Simulation summary

ordered Sn0.5Ge0.5 in P63/mmc, hexagonal, (10-10) facet, 11.2 Å film with H-terminated surfaces by r2SCAN => electron affinity χ 3.90 eV
TeOSe in P21/m, monoclinic by SCAN0 => calculated electronic band gap 2.94 eV
SrIn2I4 in C2/m, monoclinic, (100) facet, 6.1 Å thick film by HSE12 => ionization potential 6.29 eV
delafossite PtCoO2, substitutional Mn on the Pt site, 1 of 7 replaced by MS1 (remark: doubtful: it includes the strain energy of another functional's geometry) => substitution energy -1.67 eV
Pt3Au2, (0001) thin film, ~12 Å thick ({111} of the parent cubic lattice), outermost Pt replaced by Ni by PBEsol => average DOS within approximately ±0.2 eV of the Fermi level 1.719 states/eV per atom, spin polarization near EF -75.20 %, largest local magnetic moment (spin contribution) 0.627 Bohr magnetons
InGa2AlS6 in C2/c, monoclinic, (001) facet, 6.2 Å thick film by LDA (remark: doubtful: it includes the strain energy of another functional's geometry) => specific surface energy 0.48 J m-2
Rh2Ga2Ge in P-3m1, trigonal, substitutional Al on the Ga site, 1 of 12 replaced by r2SCAN+SOC => average DOS within approximately ±0.4 eV of the Fermi level 0.468 states/eV per atom
InGa7Te3Se5 in P3m1, trigonal, substitutional Cd on the Ga site (site 3 of 7), 1 of 21 replaced by r2SCAN+D3(BJ) => substitution energy 1.14 eV